Simulation summary

tetragonal ThSn2O4 (space group I4/mmm, #139) | a calculation of effective masses (r²SCAN on HSE06's structure, without spin-orbit coupling) | mean hole mass in r2SCAN 0.81 mₑ | density-of-states mass of the electrons 0.32 mₑ | electron mass in the lightest direction 0.28 mₑ | electron mass in the heaviest direction 0.35 mₑ | electrons' distance to the next band at their edge 3.03 eV | density-of-states mass of the holes 2.78 mₑ